DFT results

r2SCAN+rVV10 run on clean p(2×2)-reconstructed Si0.5Ge0.5(100) surface with asymmetric dimers, surface Ge atom (bonded to 3 Si, and to Si of the adsorbate; 0.5 Å below the adsorbate-free surface's top heavy atom) beside reacted SiF4 (split into F3Si (on Ge) and F (on Si)), at a coverage of 0.82/nm² (remark: one random arrangement of the alloy; other products may be lower) finished: shortest bond length Ge-Si = 2.41 Å, longest bond length Ge-Si = 2.45 Å, bond length Ge-Si (to the adsorbate) = 2.34 Å